{"formula": "MgPdPt4Sb", "sg": "P4/mmm, no. 123", "xc": "r²SCAN", "maximum phonon energy [meV]": 34}
{"formula": "AsGa4P3", "sg": "P-43m, no. 215", "case": "n-type conduction", "xc": "PBEsol on HSE06 bands", "maximum phonon energy [meV]": 47}
{"formula": "As2BaPt", "sg": "Cmcm, no. 63", "xc": "PBEsol with spin–orbit coupling", "maximum phonon energy [meV]": 27}
{"formula": "alpha-aluminum oxide", "case": "n-type conduction", "xc": "PBEsol on HSE06 bands", "maximum phonon energy [meV]": 113}
{"formula": "BSi2Ti6", "sg": "P-62m, no. 189", "xc": "r²SCAN", "maximum phonon energy [meV]": 79}
{"formula": "CuLaSi", "sg": "P63/mmc, no. 194", "xc": "r²SCAN", "maximum phonon energy [meV]": 39}
{"formula": "BaIn", "sg": "Cmcm", "xc": "r²SCAN", "maximum phonon energy [meV]": 15}
{"formula": "beta1-NiZn", "xc": "r²SCAN", "maximum phonon energy [meV]": 34}
{"formula": "GeHf2", "sg": "I4/mcm, no. 140", "xc": "r²SCAN", "maximum phonon energy [meV]": 31}
{"formula": "chalcopyrite magnesium germanium phosphide", "case": "holes", "xc": "PBEsol on HSE06 bands with spin–orbit coupling", "maximum phonon energy [meV]": 51}
{"formula": "C2NZr3", "sg": "P-3m1, no. 164", "xc": "r²SCAN", "maximum phonon energy [meV]": 82}
{"formula": "MoSc", "sg": "P4/nmm, no. 129", "xc": "r²SCAN", "maximum phonon energy [meV]": 34}
{"formula": "Nb3Ge2", "sg": "P4/mbm", "xc": "r²SCAN", "maximum phonon energy [meV]": 37}
{"formula": "LaPbPd", "sg": "P-62m, no. 189", "xc": "PBEsol with spin–orbit coupling", "maximum phonon energy [meV]": 20}
{"formula": "Fe3C-type Pd3Si", "xc": "r²SCAN", "maximum phonon energy [meV]": 49}
{"formula": "Te4TiZr", "sg": "P2/m, no. 10", "xc": "r²SCAN", "maximum phonon energy [meV]": 31}